Simulation summary

1. hexagonal Cs<sub>3</sub>NaS (space group P6<sub>3</sub>/mmc, no. 194): DFT (PBE) density 2.10 g/cm³, cohesive energy 1.82 eV/atom
2. Bi2SeS2 (space group P-3m1): r2SCAN meta-GGA density 6.52 g/cm³, energy above competing phases 38 meV/atom, cohesive energy 2.99 eV/atom
3. orthorhombic BaPd (space group Cmcm, no. 63): r2SCAN meta-GGA density 6.61 g/cm³, energy above competing phases 9 meV/atom, cohesive energy 3.65 eV/atom, states at Fermi level 0.14 per eV per atom
4. paraelectric hexagonal YMnO3 (space group P63/mmc): r2SCAN+U density 5.10 g/cm³ [measured: YMnO3 (hexagonal, P63cm): density 5.14 g/cm³ (single crystal)]
5. Sr4ScSbS4 (space group I4/m): vdW-DF3-opt2 density 4.01 g/cm³, energy above competing phases 114 meV/atom
6. AlCrV2O6 (space group R3): r2SCAN+U density 4.78 g/cm³
7. hexagonal Ba<sub>2</sub>Sn (space group P6<sub>3</sub>/mmc, no. 194): r2SCAN meta-GGA density 5.19 g/cm³, cohesive energy 3.17 eV/atom, states at Fermi level 0.08 per eV per atom
8. trigonal Mg<sub>2</sub>ZnP<sub>2</sub> (space group P3m1, no. 156): LAK density 3.16 g/cm³, energy above competing phases 41 meV/atom